[DFT-PBEsol] VO2 in I4/mmm: mass per unit volume = 1.986 g/cm3, mean NN distance = 1.761 Å, a = 9.799 Å, c = 5.779 Å, average nearest-neighbor distance at the 4-coordinate V site = 1.762 Å [experiment: VO2 (P21/c): density = 4.65 g/cm³ (specific gravity)]
[WC] WO3 in P4/nmm, -3% biaxial strain in the (110) plane, other dimensions held: theoretical Eg^dir = 0.604 eV [experiment: unstrained WO3 (P21/c): smallest direct gap = 3.5 eV (direct optical gap, photoelectrochemical)]
[DFT-PBE] monoclinic HfZrSiGeO₈ in Cm, No. 8: formation enthalpy = -2.68 eV atom⁻¹
[DFT-PBEsol] monoclinic Ce₃TiO₈ in C2/m, No. 12 (remark: doubtful): orientationally averaged effective hole mass (harmonic average) = 2.394 mₑ
[DFT-PBEsol] CdZnSSe in P3m1: volume per atom = 23.4 A^3/atom
[DFT-r2SCAN] B2 TiPd (remark: doubtful: the cell is unstable against strain in DFT): elastic stiffness c11 = 160.0 GPa, elastic stiffness c12 = 170.3 GPa, elastic stiffness c44 = 44.40 GPa
[DFT-PBE] rhombohedral Hg₄SeTe₃ in R3m, No. 160, uniaxial strain ∥ [0001]: +1%: average transverse strain = -0.270 %
[DFT-PBEsol] cubic cesium tin iodide in Pm3̄m, No. 221, -0.8% equibiaxial strain in (111): mean biaxial stress (tension positive) = -0.157 GPa
[DFT (LDA)] trigonal BaMg₂P₂ in P3̄m1, No. 164, +0.75% equibiaxial strain in (0001): theoretical Eg = 1.08 eV
[MACE-MPA-0 (machine-learned potential)] Rh2NiAgAl12 in I4/mmm, at 8 GPa: volume per atom = 14.4 A^3/atom
[PBE+U] monoclinic Fe₃CoP₄O₁₆ in Pm, No. 6: formation enthalpy = -2.27 eV atom⁻¹
[DFT (LDA)] PbSiSe3 in R3m, +1.6% biaxial strain in the (0001) plane: density of states N(E) averaged over approximately EF ± 0.2 eV = 0.283 states/eV per atom
[GLLB-SC] orthorhombic K₂NaGaP₂ in Ibam, No. 72, uniaxial strain ∥ [010]: -3% (remark: doubtful: the k-points may have missed a band edge, or a crossing of bands): theoretical Eg = 3.10 eV
[DFT-r2SCAN] monoclinic NbW₂MoSi₈ in P2/m, No. 10: average nearest-neighbor distance at the 10-coordinate Nb site = 2.637 Å
[DFT-PBEsol] rhombohedral La₄HfZr₂O₁₂ in R3̄, No. 148, uniaxial strain ∥ [112̄0]: +1%: orientationally averaged effective hole mass (harmonic average) = 1.082 mₑ, E_strained − E_unstrained = 0.902 meV per atom, applied uniaxial stress (σ > 0 for tension) = 2.266 GPa
[HSE06@PBE] rhombohedral Ag₂TaNbO₆ in R3, No. 146, -2% equibiaxial strain in (0001): theoretical Eg^dir = 3.459 eV